{"compound": "CuMgTiZn", "space_group": "F-43m", "system": "at 5 GPa", "method": "HSE06 hybrid DFT", "V/N [Å3/atom]": 14.6}
{"compound": "RbZn2BO3Cl2", "space_group": "R32", "method": "SevenNet-0 (machine-learned potential)", "V/N [Å3/atom]": 22.5}